First-principles data

compound & space group & theory & result \\
\hline
CrRh₂Zn & P4/mmm & r2SCAN & logarithmic volume derivative of the magnetic moment 0.98; inverse volume compressibility 198 GPa \\
LuTa₇O₁₉ & P-6c2 & r2SCAN & hole effective mass mh* in the (001) plane 5.8 m0; hole effective mass along [001] 12 m0 \\